First-principles data

Q: What does LDA give for Zr4Co7Ge6 (space group Im-3m) (-0.8% biaxial strain in the (001) plane)?
A: The electronic DOS in a window of about ±0.4 eV centered on the Fermi energy is 0.505 states/eV per atom.

Task: estimate the LDA result for Ni₄SiGe₃ (space group Pmn2₁) (uniaxial strain ε = +1% along [001]).
Answer: electronic DOS in a window of about ±0.4 eV centered on the Fermi energy 0.294 states/eV per atom, ΔE vs. the undeformed cell 0.590 meV atom⁻¹ and uniaxial tensile stress (negative in compression) 1.541 GPa

Q: What does revTPSS give for VCo₂NiSi₂ (space group Pmc2₁)?
A: The electronic DOS in a window of about ±0.4 eV centered on the Fermi energy is 0.813 states/eV per atom, the spin polarisation near the Fermi level is 16.53 % and the largest on-site spin moment is 0.963 Bohr magnetons.

Q: What does PBE+rVV10L give for TaNb₂CN₂ (space group C2/m) (at 8 GPa)?
A: The electronic DOS in a window of about ±0.4 eV centered on the Fermi energy is 0.414 states/eV per atom.

Q: What does r2SCAN+rVV10 give for TaW₂MoSe₈ (space group Pmm2) (remark: doubtful)?
A: The electronic DOS in a window of about ±0.4 eV centered on the Fermi energy is 0.240 states/eV per atom.

Task: estimate the PBEsol result for Ti₂SiGe₃ (space group Pc).
Answer: electronic DOS in a window of about ±0.4 eV centered on the Fermi energy 0.355 states/eV per atom and energy relative to the C2 ordering -3.453 meV atom⁻¹

Q: What does PBE give for Fe3Co4Pd5 (space group Pmmm) (on the lattice of Fe3Co4Ni5)?
A: The electronic DOS in a window of about ±0.4 eV centered on the Fermi energy is 0.798 states/eV per atom, the spin polarisation near the Fermi level is -40.77 % and the largest on-site spin moment is 2.853 Bohr magnetons.

Task: estimate the r2SCAN result for TiVO₄ (space group I-4m2) (F₂₂₂ before optimization).
Answer: electronic DOS in a window of about ±0.4 eV centered on the Fermi energy 0.419 states/eV per atom, spin polarisation near the Fermi level 98.71 % and largest on-site spin moment 0.832 Bohr magnetons

Task: estimate the PBE result for Nb₂O₂F₃ (space group C2/c) (+2% (001) biaxial strain) (remark: doubtful).
Answer: electronic DOS in a window of about ±0.4 eV centered on the Fermi energy 0.396 states/eV per atom

Q: What does PBEsol give for Ti₂Mo₉Cu (space group C2/m) (shear strain of +3.38% between the [100] and [001] directions)?
A: The electronic DOS in a window of about ±0.4 eV centered on the Fermi energy is 0.739 states/eV per atom and the ΔE vs. the undeformed cell is 4.674 meV atom⁻¹.

Q: What does PBE give for ZrNb₄AlN₆ (space group P3m1)?
A: The electronic DOS in a window of about ±0.4 eV centered on the Fermi energy is 0.363 states/eV per atom.

Task: estimate the PBEsol result for PtPdAu₂ (space group P2/m) (remark: doubtful: the average over energy may be far from the value at the Fermi level itself, and can even change the other way).
Answer: electronic DOS in a window of about ±0.4 eV centered on the Fermi energy 0.647 states/eV per atom

Task: estimate the r2SCAN result for V₃Sb₇ (space group Im-3m) (at the lattice parameters of Mo₃Sb₇).
Answer: electronic DOS in a window of about ±0.4 eV centered on the Fermi energy 0.784 states/eV per atom

Q: What does AM05 give for ReTeMoO₉ (space group Amm2) (remark: doubtful)?
A: The electronic DOS in a window of about ±0.4 eV centered on the Fermi energy is 0.065 states/eV per atom.

Task: estimate the PBE result for tetragonal Tl-2201 (uniaxial strain ε = +1.5% along [110]).
Answer: electronic DOS in a window of about ±0.4 eV centered on the Fermi energy 0.122 states/eV per atom, ΔE vs. the undeformed cell 1.021 meV atom⁻¹ and uniaxial tensile stress (negative in compression) 1.356 GPa

Q: What does PBEsol give for Hf₃Au₄ (space group R-3)?
A: The electronic DOS in a window of about ±0.4 eV centered on the Fermi energy is 0.803 states/eV per atom.

Q: What does TPSS give for V3Ti3Al2C4 (space group P3m1) (+1.5% shear strain between [0001] and [1-100])?
A: The electronic DOS in a window of about ±0.4 eV centered on the Fermi energy is 0.437 states/eV per atom.

Q: What does r2SCAN give for Ta₂Mo₂GeSi₇ (space group Imm2)?
A: The electronic DOS in a window of about ±0.4 eV centered on the Fermi energy is 0.269 states/eV per atom.

Q: What does PBEsol give for HfZr₂N₃ (space group C2/m)?
A: The electronic DOS in a window of about ±0.4 eV centered on the Fermi energy is 0.321 states/eV per atom.

Q: What does PBEsol give for a sheet of NiO?
A: The electronic DOS in a window of about ±0.4 eV centered on the Fermi energy is 0.917 states/eV per atom, the spin polarisation near the Fermi level is -40.06 % and the largest on-site spin moment is 0.768 Bohr magnetons.

Q: What does vdW-DF give for V₂PBr (space group Amm2) (at 5 GPa)?
A: The electronic DOS in a window of about ±0.4 eV centered on the Fermi energy is 0.781 states/eV per atom.

Task: estimate the WC result for Ni2Ge (space group Pnma) (-1.5% biaxial strain in the (001) plane).
Answer: electronic DOS in a window of about ±0.4 eV centered on the Fermi energy 0.499 states/eV per atom

Q: What does PBEsol give for CoPt₂Ni (space group Cmmm) ((100) in-plane biaxial strain of +1.5%, no out-of-plane cell relaxation) (remark: not the ground state)?
A: The electronic DOS in a window of about ±0.4 eV centered on the Fermi energy is 1.589 states/eV per atom, the largest on-site spin moment is 1.880 Bohr magnetons, the ΔE vs. the undeformed cell is 9.674 meV atom⁻¹ and the avg. in-plane stress (+ = tension) is 7.837 GPa.

Q: What does optB88-vdW give for alpha-AgF2 (space group Pbca) (+3% biaxial strain in the (001) plane)?
A: The electronic DOS in a window of about ±0.4 eV centered on the Fermi energy is 0.551 states/eV per atom, the ΔE vs. the undeformed cell is 6.096 meV atom⁻¹ and the avg. in-plane stress (+ = tension) is 3.191 GPa.

Task: estimate the PBEsol result for Sc₂YN₃ (space group P-3m1).
Answer: electronic DOS in a window of about ±0.4 eV centered on the Fermi energy 0.040 states/eV per atom

Task: estimate the PBEsol result for HfW₂TiO₈ (space group Pmmm).
Answer: electronic DOS in a window of about ±0.4 eV centered on the Fermi energy 0.585 states/eV per atom

Q: What does PBE+rVV10L give for Al₂B₄N₃Sb₃ (space group P3m1)?
A: The electronic DOS in a window of about ±0.4 eV centered on the Fermi energy is 0.257 states/eV per atom.

Q: What does LDA give for manganese selenide (space group F-43m) (non-spin-polarized) (remark: doubtful)?
A: The electronic DOS in a window of about ±0.4 eV centered on the Fermi energy is 1.239 states/eV per atom and the energy relative to the FM-initialized state is 83.25 meV per Mn atom.

Q: What does RPBE give for Nb7Co6 (space group R-3m) (+4.5% biaxial strain in the (0001) plane)?
A: The electronic DOS in a window of about ±0.4 eV centered on the Fermi energy is 1.156 states/eV per atom.

Q: What does PBE give for NbWAl10 (space group P312) (-1.5% biaxial strain in the (0001) plane) (remark: doubtful)?
A: The electronic DOS in a window of about ±0.4 eV centered on the Fermi energy is 0.303 states/eV per atom.

Q: What does BLYP give for MnVO4 (space group Cmcm) (+3% uniaxial strain along [100])?
A: The electronic DOS in a window of about ±0.4 eV centered on the Fermi energy is 0.425 states/eV per atom, the spin polarisation near the Fermi level is -61.18 % and the largest on-site spin moment is 2.035 Bohr magnetons.

Task: estimate the r2SCAN+D3(BJ) result for platinum diarsenide (space group P-3m1).
Answer: electronic DOS in a window of about ±0.4 eV centered on the Fermi energy 0.440 states/eV per atom